DFT results

compound & space group & system & method & remark & result \\
\hline
TiFe2Si & Fm-3m & - & PET-OMat-S (machine-learned potential) & - & lowest optical phonon at the zone centre (negative if imaginary) 294.2 cm⁻¹ \\
tetragonal CdZnGe$_{2}$Sb$_{4}$ & I$\bar{4}$ & - & PBEsol & without LO-TO splitting & highest zone-center phonon frequency 218 cm⁻¹ \\
orthorhombic Nb$_{3}$TiCN$_{2}$ & Imm2 & - & PET-MAD-S 1.6 (machine-learned potential) & - & formation energy -1.11 eV per atom \\
trigonal Mg$_{2}$HgZn$_{5}$Se$_{8}$ & P3m1 & ε_[11$\bar{2}$0] = +1.5%, uniaxial & r2SCAN & - & energy relative to the unstrained cell 1.071 meV/atom; uniaxial stress, positive in tension 0.932 GPa \\